| compound | system | theory | remark | isotropic HFCC of ²⁹Si [MHz] | ²⁹Si dipolar hyperfine coupling T (A∥ = a_iso + 2T) [MHz] |
|---|---|---|---|---|---|
| diamond cubic Si | zinc–vacancy pair, charge -1, spin 1/2, about Cs symmetry, nucleus: Si with 4 Si at 2.36 to 2.38 Å, 4.01 Å from the atom with the most spin | PBEsol on HSE06 geometries | the isotropic part lacks core polarization | -10.4 | -1.29 |